Simulation summary

crystal & case & theory & remark & Gibbs energy change under standard-state conditions at 25 °C [kJ mol⁻¹] \\
\hline
the aqueous conversion of [Zr(C2H5O7P2)(OH)(H2O)4] (dodecahedral, singlet, ligand bound by 3 phosphoryl O, protonated at alcohol O and phosphoryl O) to [Zr(C2H6O7P2)(OH)2(H2O)2] (octahedral, singlet, ligand bound by 2 phosphoryl O, protonated at alcohol O and phosphoryl O ×2) & balanced by liquid water; ligand, in any protonation state: 1-hydroxyethane-1,1-diphosphonate & ωB97M-V/SMD//B3LYP-D4 with no outer waters & not checked against measurements & -8.3 \\